Computed values

compound	case	functional	remark	result
amorphous oxide of In and Ga in the atomic ratio 1:2	O atom (bonded to 2 In and 1 Ga; 2.93 Å from the defect) at an O vacancy with two H 3.5 and 4.1 Å away (charge 0; as two H on metals; the missing O was bonded to 1 In and 2 Ga; the metals nearest to the vacant site are Ga at 2.0 Å, In at 2.0 Å, Ga at 2.3 Å, In at 3.0 Å and In at 3.5 Å)	HSE06 on r2SCAN geometries	such values missed their lab check; a learned potential made the glass	¹⁷O quadrupole coupling constant (C_Q) 6.59 MHz
InGaZnO4 (amorphous, quench rate = 3 K/ps)	O atom (neighbours Ga at 1.87 Å (which has 4 O), Ga at 1.88 Å (4 O), In at 2.21 Å (5 O)), melt-quench model no. 6, without defects, 1 eV smearing, energy calibration from the experimental ZnO peak position	r2SCAN with half a core hole	not checked against measurements; a learned potential made the glass	oxygen K-edge photoabsorption cross section at peak 1 of 2 1.01 Mb; X-ray absorption cross-section σ at the 2nd of 2 O K-edge peaks 1.25 Mb